Calculated properties

PBEsol gives Ag3VTe4 (P-43m) a bulk modulus K of 22 GPa.
HSEsol+SOC predicts that CsH2O8P2Sc (P2_1/c) (uniaxial strain ∥ [100]: +3%) has a calculated direct gap Eg,dir of 6.928 eV and a direction-averaged hole mass mh (harmonic mean) of 4.020 m_0.
AM05 predicts that AgMgPd2 (Fm-3m) has a ΔEf of -0.41 eV/atom.
PBEsol predicts that Al2CoCu6Rh3 (Cm) has a net magnetization of 0.19 μB/atom.